{"compound": "EtOH adsorbed on bare Ru(10-10)", "system": "coverage 1.09 per nm², intact", "method": "r²SCAN+rVV10", "d_min(O_ads-Ru_surf) [Å]": 2.21, "d_min(H_ads-Ru_surf) [Å]": 2.05, "largest C-H bond length change upon adsorption [Å]": 0.030, "largest C-O bond length change upon adsorption [Å]": 0.019, "largest O-H bond length change upon adsorption [Å]": 0.011}